rSCAN predicts that Sn2Si3C3 (space group Pm) (+1% biaxial strain in the (100) plane) has an electronic density of states near the Fermi level (within about 0.2 eV) of 0.174 states/eV per atom.

WC gives TaV$_3$Zn$_2$C$_2$ (space group #156) an electronic density of states near the Fermi level (within about 0.2 eV) of 0.515 states/eV per atom.

HSE06 gives CaMgAgY (space group F-43m) an electronic density of states near the Fermi level (within about 0.2 eV) of 0.631 states/eV per atom, a mean carrier speed at the Fermi energy of 5.575 10⁵ m/s, an isotropic shear modulus μ (Hill approximation) of 19.33 GPa, a VRH-averaged elastic modulus E of 49.96 GPa, an elastic tensor component C$_{11}$ of 55.86 GPa and an elastic tensor component C$_{12}$ of 32.18 GPa.

LAK gives Lu$_2$PdAg (space group #123) (+1% uniaxial strain along [110]) (remark: doubtful) an electronic density of states near the Fermi level (within about 0.2 eV) of 0.521 states/eV per atom and a mean carrier speed at the Fermi energy of 7.174 10⁵ m/s.

BEEF-vdW gives Hg$_2$Sn$_2$As$_3$Sb (space group #5) an electronic density of states near the Fermi level (within about 0.2 eV) of 0.069 states/eV per atom.

HSE06 predicts that In2S (space group P-3m1) has an electronic density of states near the Fermi level (within about 0.2 eV) of 0.265 states/eV per atom and a mean carrier speed at the Fermi energy of 8.808 10⁵ m/s.

MS2 gives Ca$_2$ZnNi$_2$ (space group #71) (+1.6% biaxial strain in the (100) plane) an electronic density of states near the Fermi level (within about 0.2 eV) of 0.500 states/eV per atom.

vdW-DF-cx predicts that MoCr$_8$ (space group #139) has an electronic density of states near the Fermi level (within about 0.2 eV) of 0.715 states/eV per atom.

optB88-vdW gives Ni$_7$Au (space group #225) an electronic density of states near the Fermi level (within about 0.2 eV) of 1.731 states/eV per atom, a degree of spin polarisation around E$_F$ of -80.16 % and a largest atomic spin magnetic moment of 0.661 Bohr magnetons.

PBEsol predicts that LaScP$_2$ (space group #123) (on the lattice of LaYP2) has an electronic density of states near the Fermi level (within about 0.2 eV) of 0.120 states/eV per atom.

rev-vdW-DF2 gives Ca$_2$RuIrGaSi (space group #25) (+2.25% shear strain between [010] and [100]) an electronic density of states near the Fermi level (within about 0.2 eV) of 0.335 states/eV per atom, an elastic strain energy of 2.324 meV atom⁻¹ and a shear stress of 1.595 GPa.

HSE06 predicts that TaNbCo (space group Fmmm) has an electronic density of states near the Fermi level (within about 0.2 eV) of 0.605 states/eV per atom.